Simulation summary

r2SCAN meta-GGA gives AgI2Cl4 (Imm2) a magnon bandwidth of 784 meV, a spin wave stiffness of 335 meV Å² and an exchange stiffness of 0.12 pJ/m. r2SCAN meta-GGA gives hexagonal SrPt2Cu3 (P6/mmm) a field gradient Vzz (Pt) of -13.3 ×10²¹ V/m² and a field gradient's asymmetry (Pt) of 0.00. r2SCAN meta-GGA gives hexagonal Hf6IrSn2 (P-62m) a field gradient Vzz (Ir) of 46.6 ×10²¹ V/m², a field gradient's asymmetry (Ir) of 0.00, a quadrupole coupling size (Ir) of 919 MHz and a highest NQR line (Ir) of 459 MHz. r2SCAN meta-GGA predicts that Sr5Ca2Zn (Pbam) has a field gradient Vzz (Ca) of 0.66 ×10²¹ V/m², a field gradient's asymmetry (Ca) of 0.45, a quadrupole coupling size (Ca) of 0.654 MHz, a highest NQR line (Ca) of 0.137 MHz, a field gradient Vzz (Zn) of 0.55 ×10²¹ V/m² and a field gradient's asymmetry (Zn) of 0.79. r²SCAN with spin–orbit coupling predicts that MnIn2Cl2F2 (C2/m) has a magnetic anisotropy constant of 0.099 MJ/m³ and a magnetic anisotropy energy of 0.092 meV per magnetic atom. r2SCAN meta-GGA gives a neutral vacancy on the C sublattice in cubic Bi2(CO3)3 (I213) (C-rich growth conditions) a unrelaxed formation energy of 10.15 eV and a change of net moment of 2 μB. HSE06 with spin–orbit coupling predicts that holes in monoclinic Al(OH)2Cl·2H2O (C2/c) (remark: The holes are so heavy that they may hop rather than move in bands, which the calculation assumes) has a Seebeck coefficient at 900 K (doping 1e+18 per cm³) of 911 μV/K, a Seebeck coefficient at 900 K (doping 1e+19 per cm³) of 712 μV/K, a Seebeck coefficient at 900 K (doping 1e+20 per cm³) of 514 μV/K and a Seebeck coefficient at 900 K (doping 1e+21 per cm³) of 316 μV/K. r2SCAN meta-GGA predicts that hexagonal SrIr3Sn2 (P6/mmm) has a quadrupole coupling size (Ir) of 160 MHz and a highest NQR line (Ir) of 79.9 MHz.